Simulation summary

Crystal; Space group; Method; Remark; Highest zone-center phonon [cm-1]
Al3Ti2C4; P63/mmc; PET-MAD-S 1.6 (machine-learned potential); without LO-TO splitting; 903
1T-hafnium diselenide; -; PBE+D3(BJ); without LO-TO splitting; 220